{"formula": "Au5Ca4Si3", "sg": "Cm", "case": "neutral carbon interstitial, vs. pure elements, 36 atoms/cell", "xc": "PET-OMAD-S (machine-learned potential)", "formation energy [eV]": 1.75}